{"formula": "gaseous Pt(CO)2(PH3)", "case": "name: dicarbonyl(phosphine)platinum", "xc": "ωB97M-V//ωB97X-D3(BJ)", "rms radius of the orbital vacated by ionization without geometry relaxation [Å]": 1.9}
{"formula": "reaction Ru(EtCp)(dmpd)* → Ru(CH3C(CH)CHC(CH2)CH3)(EtCp)* + H* on Ru(0001) precovered with 1.3 (EtCp) per nm²", "case": "1.59 nm² cell, dmpd: 2,4-dimethylpentadienyl", "xc": "rev-vdW-DF2", "remark": "this method missed its lab check on clean surfaces' barriers; the barrier may be too high, as the path starts above the reactants' lowest state", "activation energy from the adsorbed reactant [eV]": 0.71, "transition-state energy relative to that on the clean surface, both referenced to the gas phase [eV]": 0.63}